crystal & space group & functional & result & lab value \\
\hline
Cu2BaTe2 & I4/mmm & r2SCAN meta-GGA & crystal density 6.67 g/cc; decomposition energy ΔEd (compound minus competing phases) 78 meV per atom; E_coh 3.69 eV per atom & - \\
Ga2AuNi & P-3m1 & r2SCAN meta-GGA & crystal density 10.16 g/cc; decomposition energy ΔEd (compound minus competing phases) 62 meV per atom; E_coh 3.70 eV per atom; density of states at the Fermi level 0.38 per eV per atom & - \\
RuCu2H6 & Fm-3m & r2SCAN meta-GGA & crystal density 6.34 g/cc; decomposition energy ΔEd (compound minus competing phases) 358 meV per atom; E_coh 2.76 eV per atom; density of states at the Fermi level 0.42 per eV per atom & - \\
TiCaN2 & I-42d & DFT (PBE) & crystal density 3.29 g/cc; E_coh 5.77 eV per atom & - \\
IrLa2Si3 & Fmmm & DFT (PBE) & crystal density 7.04 g/cc; decomposition energy ΔEd (compound minus competing phases) 8 meV per atom; E_coh 5.81 eV per atom; density of states at the Fermi level 0.35 per eV per atom & - \\
Co2GdSi2 & I4/mmm & r2SCAN meta-GGA & crystal density 7.52 g/cc; E_coh 5.29 eV per atom; density of states at the Fermi level 0.41 per eV per atom & - \\
Cr2F5 (chromium(II,III) fluoride) & C2/c & r2SCAN meta-GGA & crystal density 3.71 g/cc; decomposition energy ΔEd (compound minus competing phases) 27 meV per atom; E_coh 4.55 eV per atom & - \\
EuAlB2O6 & R-3 & r2SCAN meta-GGA & crystal density 4.90 g/cc; decomposition energy ΔEd (compound minus competing phases) 22 meV per atom; E_coh 6.50 eV per atom & - \\
VFe4As4 & C2/m & DFT (PBEsol) & crystal density 7.63 g/cc & - \\
Mn2SnSeS3 & Amm2 & r2SCAN meta-GGA & crystal density 4.62 g/cc; decomposition energy ΔEd (compound minus competing phases) 37 meV per atom; E_coh 3.82 eV per atom & - \\
Sn2ZnNa2S6 & C2 & r2SCAN+rVV10 & crystal density 3.24 g/cc; decomposition energy ΔEd (compound minus competing phases) 164 meV per atom; E_coh 3.40 eV per atom & Sn2ZnNa2S6 (orthorhombic, Fdd2): density 3.239 g/cm³ (from X-ray cell) \\
BiHgCa & P63mc & r2SCAN meta-GGA & crystal density 8.13 g/cc; decomposition energy ΔEd (compound minus competing phases) 86 meV per atom; density of states at the Fermi level 0.27 per eV per atom & - \\
V2F7 & C2/c & r2SCAN+U & crystal density 3.03 g/cc; decomposition energy ΔEd (compound minus competing phases) 7 meV per atom & - \\
K6MgSi8 & R-3 & r2SCAN meta-GGA & crystal density 1.67 g/cc; decomposition energy ΔEd (compound minus competing phases) 32 meV per atom; E_coh 3.05 eV per atom & - \\
Y2PtTe3 & P3m1 & DFT (PBE) & crystal density 6.16 g/cc; decomposition energy ΔEd (compound minus competing phases) 36 meV per atom; E_coh 4.75 eV per atom & - \\
CrRb2Te2 & Ibam & r2SCAN meta-GGA & crystal density 3.97 g/cc; decomposition energy ΔEd (compound minus competing phases) 11 meV per atom; E_coh 2.80 eV per atom; density of states at the Fermi level 0.41 per eV per atom & - \\